Simulation summary

WC predicts that LaBiFe2O6 in R32 has a N(E) within ~0.4 eV of EF of 0.544 states/eV per atom, a spin polarization near the Fermi level of -50.80 % and a maximum local spin moment of 3.327 μB.
r2SCAN+D4+SOC predicts that intermetallic Au8Ag3In2 in No. 65 (remark: doubtful) has a N(E) within ~0.4 eV of EF of 0.303 states/eV per atom.
HSE12s predicts that Hf5Ti2C7 in C2/m has a N(E) within ~0.4 eV of EF of 0.101 states/eV per atom.
r2SCAN gives Au_Co in intermetallic BaLa2Co in No. 160 (1 in 7) a N(E) within ~0.4 eV of EF of 1.125 states/eV per atom.
r2SCAN+rVV10 gives Mn11Si5 (manganese silicide) in No. 221 a N(E) within ~0.4 eV of EF of 0.604 states/eV per atom, a spin polarization near the Fermi level of -55.32 % and a maximum local spin moment of 1.743 μB.
HSE06 predicts that V_O^× (next to 2 Cr and 2 Fe) in MgCr3Fe2O8 (magnesium chromium iron oxide) in No. 160 (28-atom cell) has a N(E) within ~0.4 eV of EF of 0.018 states/eV per atom, a cell spin magnetic moment of 16 μB and a maximum local spin moment of 3.945 μB.
vdW-DF3-opt2 gives La3Y2ScTe6 (lanthanum yttrium scandium telluride) in No. 12 a N(E) within ~0.4 eV of EF of 0.670 states/eV per atom.
rVV10 predicts that v_Mo^× (next to 6 S) in Mo2V2S5Te3 in No. 156 (36-atom cell) has a N(E) within ~0.4 eV of EF of 0.527 states/eV per atom, a spin polarization near the Fermi level of -15.49 %, a cell spin magnetic moment of 4.681 μB and a maximum local spin moment of 0.742 μB.
r2SCAN+D3(BJ) gives S_O (next to 1 Ir) in La2IrO5 (lanthanum iridium oxide) in No. 82 (1 in 20) a N(E) within ~0.4 eV of EF of 0.191 states/eV per atom, a cell spin magnetic moment of 0.000 μB and a maximum local spin moment of 1.264 μB.
r2SCAN predicts that Ca5Zn2Al in Fmmm has a N(E) within ~0.4 eV of EF of 0.759 states/eV per atom.
PBEsol gives Ta_W in Nb3WC4 (niobium tungsten carbide) in No. 166 (1 in 4) a N(E) within ~0.4 eV of EF of 0.364 states/eV per atom.
mBEEF predicts that V_Sn^× (site 3 of 3) in intermetallic La2Ag3CuSn4 in No. 115 (30-atom cell) has a N(E) within ~0.4 eV of EF of 0.416 states/eV per atom.